Calculated properties

Calculations on substitutional Co (CoGe) in diamond-cubic Ge (at the measured lattice, charge -1, spin 1, about C3v symmetry, nucleus: Co with 4 Ge at 2.36 to 2.39 Å, part of the defect and with the most spin) with r2SCAN on HSE06 geometries (remark: not checked against measurements; sensitive to the k-mesh; rough, as it's sensitive to the k-mesh) yield a cobalt-59 electric quadrupole coupling constant eQV_zz/h of 36.0 MHz.
Calculations on the mean spectrum of 8 random O atoms in In-Ga-Zn oxide (amorphous, 10:1:1 metal atomic ratio) (defect-free, quenched sample 6, 1 eV broadening, energy scale calibrated to ZnO's measured peak) with r2SCAN with half a core hole (remark: not checked against measurements; a learned potential made the glass) yield an O K-edge XAS peak cross-section (1st of 2 peaks) of 0.98 Mb and a X-ray absorption cross-section σ at the 2nd of 2 O K-edge peaks of 0.89 Mb.
Calculations on a free-standing 1.68 nm thick (10-10) film of Pd2Si (P-62m) (21 atomic layers, both faces Pd-terminated and cut 0.34 Å above the next Si layer, 300 K, current along [1-210]) with r2SCAN (remark: not checked against measurements) yield a ballistic electrical conductance per unit transverse length of 5.86 G₀/nm, a Sharvin conductance per unit area of 0.270 ×10¹⁵ S/m², a ballistic conductance per unit area relative to bulk of 0.755 and a conductivity relative to bulk at the same constant relaxation time of 0.542.
With ωB97X-D3(BJ), we obtain for the complex of Ti(CH3)I3 with Ga(CH3)2I formed when TiI4 and Ga(CH3)3 exchange ligands in the gas phase (singlet) a r_Ti–I (bond cleaved in the reaction) of 2.76 Å, a Ti-I MBO (bond broken on reaction) of 0.72, a r_Ga–C (bond cleaved in the reaction) of 4.37 Å, a Ga-C MBO (bond broken on reaction) of 0.00, a Ti-C bond distance (bond that forms during the reaction) of 2.01 Å and a Mayer bond order of the Ti–C bond formed in the reaction of 1.26.
With r2SCAN, we obtain for the recoil ejection of HfF3 from the surface of reconstructed m-HfO2(001) (initially bare) with 2.8 per nm² of O→2 F substitutions (kick along the outward normal to the group HfF3 as a whole with ligands that it shared with its neighbours, which has 4 Hf-O and 3 F-Hf bonds to the surface and whose Hf lies 1.60 Å below the highest atom, 1.06 nm² cell at 0 K) a mean Hf-O bond length between it and the substrate before the kick of 2.11 Å, a mean F-Hf bond length between it and the substrate before the kick of 2.13 Å, a mean Hf-F bond length within the group before the kick of 2.11 Å, a total Bader charge of the group before recoil of 0.48 e, a q(Hf) of the kicked atom (Bader partitioning, before recoil) of 2.71 e and an average net atomic charge (Bader) per Hf atom bonded to it before the recoil is applied of 2.63 e.
Calculations on the cleavage of the Si–O bond in the cluster model Si(NH2)(OH)2–OSiH3 of silicon oxynitride by HF with H3PO4 in water (3 further explicit waters, etchant at 1 mol/L, its parts already together, associative path) with B3LYP-D4/C-PCM (remark: this method missed its lab check; probably overstates the barrier, as another protonated group would leave first) yield an increase in Gibbs energy at 25 °C across the pair of points setting the barrier in ωB97M-V of 51.2 kJ/mol.
Calculations on a Ga atom (bonded to 4 O; 3.20 Å from the defect) at an O vacancy holding one H (charge +1; as H on metal; the missing O was bonded to 1 In, 1 Ga and 1 Zn; nearest metals Zn at 1.9 Å, In at 2.2 Å, In at 3.0 Å, Zn at 3.1 Å and Zn at 3.1 Å) in In-Ga-Zn oxide (amorphous, 2:1:3 metal atomic ratio) with LAK on r2SCAN geometries (remark: such values missed their lab check; a learned potential made the glass; includes a lasting rearrangement of the glass) yield a ⁷¹Ga quadrupolar coupling constant C_Q of 13.8 MHz.
Calculations on the reaction H2O* + O* → 2 OH* on Si/Ti-terminated Ti5Si3(0001) with harmonic transition-state theory on RPBE//rev-vdW-DF2 (remark: the program warned about an electronic state; the barrier may be too low, as DFT didn't follow the whole path) yield a log10 k_b (s⁻¹ per site, unit coverages) at 300 °C of 4.6.
With optB88-vdW//rev-vdW-DF2, we obtain for SiClI3(ads) on CoSi2(110) with Co/Si termination (remark: the same calculation in rev-vdW-DF2 missed its lab check on binding energies) a ΔG_ads (harmonic approximation, 200 °C, 10 Pa) of 0.14 eV, a ΔG_ads (harmonic approximation, 300 °C, 10 Pa) of 0.41 eV and a ΔG_ads (harmonic approximation, 400 °C, 10 Pa) of 0.67 eV.
Calculations on sodium interstitial close to the SiO2/Si3N4 interface (4.4 Å into the amorphous Si3N4 from interface 2, bonded to 4 N at charge +1, bonded to 4 N at charge -1) with HSE06 (remark: one site in one model; a metastable level; this method missed its lab check) yield an E(0/-1) − E_V, with E_V of amorphous SiO2 of 3.96 eV and a conduction band minimum of amorphous SiO2 minus the (0/-1) charge transition level of 3.51 eV.
With rev-vdW-DF2, we obtain for SiH3 adsorbed on the (211) surface of rhodium precovered with 1.7 hfac per nm² (1.78 nm² cell, hfac: hexafluoroacetylacetonate) (remark: an adsorbed state may be short-lived; the layer has a lower arrangement that the search missed; the search may have missed a lower arrangement of the layer) a shortest Si-Rh distance (adsorbate Si, surface Rh) of 2.30 Å, a shortest H-Rh distance (adsorbate H, surface Rh) of 1.65 Å and a length of the longest Si-H bond within the adsorbed species of 1.86 Å.
With B3LYP-D4/C-PCM, we obtain for the Ge–O bond-breaking reaction Ge(OH)3-OSiH3 + F⁻ in water (SiGe oxide cluster model) (6 further explicit waters, etchant at 1 mol/L, associative path) (remark: this method missed its lab check) an increase in Gibbs energy at 25 °C across the pair of points setting the barrier in ωB97M-V of 47.8 kJ/mol.
Calculations on the gas-phase protolysis RuCp2 + HBr → RuCpBr + CpH with ωB97X-D3(BJ) yield a Ru-Br distance (new bond, first product) of 2.38 Å, a Mayer bond index for the Ru-Br bond formed in the first product of 0.90, a Hirshfeld charge of Ru in the first product of 0.30 e, a distance between the newly bonded H and C atoms in the second product of 1.11 Å and a MBO of the newly formed H–C bond in product 2 of 0.92.
With r2SCAN on HSE06 geometries, we obtain for the complex formed by a F interstitial defect and S substituting for O (F_i–S_O) in quartz (SiO2) (#154) (charge 0, spin 1/2, about C1 symmetry, nucleus: S with 1 Si at 2.09 Å, part of the defect and with the most spin) a C_Q(³³S) of -38.1 MHz and an integrated spin magnetization in the atom's Voronoi volume of 0.811 electrons.
With PBE0-D3(BJ)/SMD//B3LYP-D4, we obtain for the aqueous cleavage of the Si-O bond of Si(CH3)(OH)2-OSiH3 (a cluster model of a low-k organosilicate) by water (no further explicit waters, etchant at 1 mol/L, an alternative to the lowest path found, direct path with no adduct) (remark: this method missed its lab check) a ΔG‡ at 25 °C (maximum rise in G from the reactants or any prior minimum) of 148.2 kJ/mol.
Calculations on interstitial H near the interface of pseudomorphic Si on Si0.75Ge0.25(001) (4.1 Å into the Si0.75Ge0.25 from interface 1, bonded to 2 Si at charge +1, bonded to 1 Si at charge -1, Fermi level at the VBM of Si0.75Ge0.25, against H2 molecules) with HISS (remark: one site in one model; not checked against measurements) yield a ΔE_f, charge state +1 of 0.85 eV, a ΔE_f, charge state 0 of 1.80 eV and a ΔE_f, charge state -1 of 2.40 eV.